a learned potential predicts that non-crystalline Si0.55Al0.27Y0.18O1.775 has a density (d) of 2.898 g/cm3, a total atom concentration of 72.13 atoms/nm³ and an average cation coordination of 4.495.
r2SCAN predicts that a-SiO₂-Y₂O₃-Al₂O₃ (molar ratio 54:26.3:19.7) (remark: a learned potential made the glass) has a formation energy per atom (ΔEf) of -3.304 eV atom⁻¹.
r2SCAN with HSE06's shift gives non-crystalline Ge50S27Te23 (remark: a learned potential made the glass) a n at 1550 nm of 3.925.
a learned potential predicts that amorphous Ta45Si33Al22 oxide has a density (d) of 4.526 g/cm3, a total atom concentration of 65.08 atoms/nm³ and an average cation coordination of 4.595.
r2SCAN predicts that non-crystalline Ti0.85Si0.1Te0.05O2 (remark: a learned potential made the glass) has a static relative permittivity εr of 24.4.
r2SCAN with HSE06's shift predicts that non-crystalline N0.42Si0.3C0.28 (ρ = 3.227 g/cm³) (remark: a learned potential made the glass; this method failed a lab check: refractive index) has a n at 633 nm of 2.408.
r2SCAN predicts that amorphous Ge40Se60 (remark: a learned potential made the glass) has a static relative permittivity εr of 13.0.
r2SCAN+rVV10 predicts that non-crystalline C0.8B0.2 (ρ = 3.020 g/cm³) (remark: a learned potential made the glass) has a modulus of elasticity in tension of 613 GPa, a mean coordination number of 3.87, an avg. bond length of 1.558 Å, a formation energy per atom (E_form) of 0.545 eV atom⁻¹ and a P of 13 GPa.
r2SCAN+rVV10 gives amorphous Sb32Se63S5 (remark: a learned potential made the glass) a mass per unit volume of 5.056 g/cm3, a modulus of elasticity in tension of 20.7 GPa, an avg. bond length of 2.604 Å and a formation energy per atom (E_form) of -0.123 eV atom⁻¹.
r2SCAN+rVV10 predicts that amorphous Al45Si25Y25B5 oxide (remark: a learned potential made the glass) has a mass per unit volume of 3.448 g/cm3, a modulus of elasticity in tension of 106 GPa, an average cation CN of 4.78, an avg. bond length of 1.923 Å and a formation energy per atom (E_form) of -3.29 eV atom⁻¹.
r2SCAN+rVV10 gives amorphous Zr50Bi28Ti22 oxide (remark: a learned potential made the glass) a mass per unit volume of 6.157 g/cm3, a modulus of elasticity in tension of 98.0 GPa, an average cation CN of 6.06, an avg. bond length of 2.147 Å and a formation energy per atom (E_form) of -3.00 eV atom⁻¹.
r2SCAN+rVV10 gives non-crystalline Ti0.9Zn0.1O1.9 (remark: a learned potential made the glass) a mass per unit volume of 4.109 g/cm3, a modulus of elasticity in tension of 120 GPa, an average cation CN of 5.63, an avg. bond length of 1.946 Å and a formation energy per atom (E_form) of -3.17 eV atom⁻¹.